zinc cyanamide (space group P63/mmc) was studied in DFT (r2SCAN) (remark: doubtful), where its harmonic mean of the directional hole effective masses equals 1.046 m_0.
RbCrTe2O8 (space group P-3) was studied in DFT (r2SCAN) (remark: doubtful), where its harmonic mean of the directional hole effective masses equals 8.499 m_0.
Within DFT (PBEsol), RaPbCl6 (space group R-3) is found to have a harmonic mean of the directional hole effective masses of 1.947 m_0.
Within DFT (PBEsol), Na3SiH7 (space group P4/mbm) is found to have a harmonic mean of the directional hole effective masses of 3.118 m_0.
Pb2HgZnSe4 (space group Pm) was studied in DFT (PBEsol), where its harmonic mean of the directional hole effective masses equals 0.515 m_0.
Within r²SCAN+rVV10, AuInSnTe4 (space group I-4) is found to have a harmonic mean of the directional hole effective masses of 0.146 m_0.
Within rVV10, C5H3I2N (space group Fmm2) (at 2 GPa) is found to have a harmonic mean of the directional hole effective masses of 0.798 m_0.
CuGaSi2O6 (space group R3) (-2% isotropic strain within the (0001) plane) was studied in DFT (r2SCAN) (remark: doubtful), where its harmonic mean of the directional hole effective masses equals 5.687 m_0.
Within rVV10, C8H6O4S2W (space group P-1) (at 1 GPa) is found to have a harmonic mean of the directional hole effective masses of 3.403 m_0.
Within DFT (PBEsol), K2PbBr4 (space group C2/m) is found to have a harmonic mean of the directional hole effective masses of 0.994 m_0.
Ag2GeS3 (space group Cmc21) (+2.4% biaxial strain in the (100) plane) was studied in DFT (r2SCAN), where its harmonic mean of the directional hole effective masses equals 1.288 m_0, its strain energy equals 5.871 meV atom⁻¹ and its ⟨σ_∥⟩ (tension positive) equals 1.822 GPa.
LiNaTa2Se6 (space group Amm2) was studied in DFT (PBEsol), where its harmonic mean of the directional hole effective masses equals 0.697 m_0.
Mg4Zn3O7 (space group R3m) (-4.5% isotropic strain within the (11-20) plane) was studied in DFT (PBEsol), where its harmonic mean of the directional hole effective masses equals 1.191 m_0, its strain energy equals 46.16 meV atom⁻¹ and its ⟨σ_∥⟩ (tension positive) equals -17.94 GPa.
Within PBEsol+D3(BJ), Al4S4BrClI2 (space group P1) is found to have a harmonic mean of the directional hole effective masses of 0.721 m_0.
C9H11ClN2O (space group P-1) (at 1 GPa) was studied in r²SCAN+D4 (remark: doubtful), where its harmonic mean of the directional hole effective masses equals 1.741 m_0.
Y4In3GaO12 (space group P-1) was studied in DFT (r2SCAN) (remark: doubtful), where its harmonic mean of the directional hole effective masses equals 1.375 m_0.
AlPO2Se2 (space group P1) was studied in DFT (PBEsol), where its harmonic mean of the directional hole effective masses equals 1.048 m_0, its isotropic shear modulus μ (Hill approximation) equals 17.06 GPa, its Young's modulus (Voigt–Reuss–Hill average) equals 41.20 GPa, its Poisson's ratio from the Hill-averaged bulk and shear moduli equals 0.208 and its longitudinal sound speed in the polycrystalline material equals 3.753 km s⁻¹.
Within DFT (PBEsol), Ge7SSe5Te (space group R3m) (remark: doubtful: it relaxed to a cell whose proportions differ from the given one's by over 8%) is found to have a harmonic mean of the directional hole effective masses of 0.255 m_0.
Within rev-vdW-DF2, CdSn2O2I2 (space group C2/m) is found to have a harmonic mean of the directional hole effective masses of 0.876 m_0.
KBa2O6I (space group R-3) (under uniaxial strain of +1.6% in the [11-20] direction, other dimensions fixed) was studied in DFT (PBEsol) (remark: doubtful), where its harmonic mean of the directional hole effective masses equals 2.225 m_0.
KNaSe (space group P4/nmm) was studied in HLE17 (remark: doubtful), where its harmonic mean of the directional hole effective masses equals 1.343 m_0.
Within SCAN+rVV10, Zr2SiGeO8 (space group I-4m2) is found to have a harmonic mean of the directional hole effective masses of 2.615 m_0 and a median optical transition energy of 9.325 eV.
NaLiZnS2 (space group P3m1) (at the lattice parameters of NaLiZnSe2) was studied in DFT (r2SCAN), where its harmonic mean of the directional hole effective masses equals 0.794 m_0.
Ba2InGaO5 (space group Cm) (-0.5% isotropic strain within the (001) plane) was studied in DFT (r2SCAN), where its harmonic mean of the directional hole effective masses equals 3.143 m_0, its strain energy equals 0.467 meV atom⁻¹ and its ⟨σ_∥⟩ (tension positive) equals -0.793 GPa.